Calculated properties

Task: estimate the r2SCAN+rVV10 result for the (01-12) rhombohedral P4O9 surface (R-3c).
Answer: ionization potential 7.87 eV

Q: What does r²SCAN give for the (112) triclinic K8Ag8Bi7GaCl40 surface (P-1)?
A: The ionization potential is 6.34 eV.